Calculated properties

In₆P₄SbAs (C2)
functional: PBE
alloy formation enthalpy from the C2221 parent compounds In₃P₂As and In₃P₂Sb: 4.197 meV per atom